Calculations on PbPuB₂O₆ (R3̄) with r2SCAN yield a net moment of 0.40 μB per atom.

With r2SCAN, we obtain for BiPdTi₄ (C2/m) a net moment of 0.11 μB per atom.

With r2SCAN, we obtain for CoHf₂As₂ (P6₃/mmc) a net moment of 0.17 μB per atom.

With r2SCAN, we obtain for LaRh2SnSb (P4/nmm) a net moment of 0.00 μB per atom.

Calculations on potassium manganese chloride (P4/mbm) with r²SCAN+U yield a net moment of 0.00 μB per atom.

With r2SCAN, we obtain for Au₂Pd₈Rh (C2/m) a net moment of 0.38 μB per atom.

With r²SCAN+U, we obtain for V₂Ti₂O₇ (P1) a net moment of 0.36 μB per atom.

With r²SCAN+rVV10, we obtain for La₄P₂Te (R3̄m) a net moment of 0.32 μB per atom.

Calculations on SnSc₅Ge₂ (I4/mcm) with r2SCAN yield a net moment of 0.12 μB per atom.

With r2SCAN, we obtain for Fe₂YB₂ (P1̄) a net moment of 0.00 μB per atom.

Calculations on CrLiP₂S₇ (C2) with r²SCAN+rVV10 yield a net moment of 0.00 μB per atom.

Calculations on Hf₄MnN₅ (I4/m) with r2SCAN yield a net moment of 0.00 μB per atom.

With r²SCAN+rVV10, we obtain for TiPu₂Rb₂Se₆ (C2/m) a net moment of 0.91 μB per atom.

Calculations on Pu₂ThI₆ (R3m) with r²SCAN+rVV10 yield a net moment of 0.00 μB per atom.

Calculations on La3Co2O9 (Cc) with r²SCAN+U yield a net moment of 0.00 μB per atom.

Calculations on OsRb₂O₃ (P6₃/m) with r²SCAN+rVV10 yield a net moment of 0.00 μB per atom.

Calculations on Ba3YPd2O9 (P-3m1) with r2SCAN yield a net moment of 0.07 μB per atom.

Calculations on NpCsSiS₄ (P1̄) with r²SCAN+rVV10 yield a net moment of 0.00 μB per atom.

Calculations on VHfMg₂O₆ (P1) with r²SCAN+U yield a net moment of 0.10 μB per atom.

With r2SCAN, we obtain for NiCo₃Y₂As₄ (P4̄m2) a net moment of 0.00 μB per atom.

Calculations on In₃Ti₉C₂ (P3̄m1) with r2SCAN yield a net moment of 0.46 μB per atom.

Calculations on InPdLa₂O₆ (P2₁/c) with r2SCAN yield a net moment of 0.00 μB per atom.

With r2SCAN, we obtain for HfAgGeO₅ (C2/c) a net moment of 0.00 μB per atom.

Calculations on SrFeTeO6 (P-31c) with r²SCAN+U yield a net moment of 0.44 μB per atom.

With r2SCAN, we obtain for Mn₂YbSi₂ (I4/mmm) a net moment of 0.00 μB per atom.

With r²SCAN+rVV10, we obtain for Cu₂LaSb₂O₄Se₂ (I4/mmm) a net moment of 0.00 μB per atom.

Calculations on Cu₂U₃O₈(CO₃)₂(OH)₂·4H₂O (P1̄) with r²SCAN+U+rVV10 yield a net moment of 0.05 μB per atom.

Calculations on YCeC₂Br₂ (Cm) with r²SCAN+rVV10 yield a net moment of 0.16 μB per atom.

With r²SCAN+rVV10, we obtain for UTl₂Sb₂S₆ (P1̄) a net moment of 0.00 μB per atom.

Calculations on TaNpK₂O₆ (Fm3̄m) with r2SCAN yield a net moment of 0.00 μB per atom.

With r²SCAN+U+rVV10, we obtain for MoFeCl₆ (P3̄1c) a net moment of 0.00 μB per atom.

Calculations on Au₃Ni₄YO₁₂ (Im3̄) with r²SCAN+U yield a net moment of 0.20 μB per atom.